Computed values

- K3Rb5Se8Th2 [P1, no. 1]: HSE06 energy of mixing from K4ThSe4 and Rb4ThSe4 in the C2/m structure 1.940 meV/atom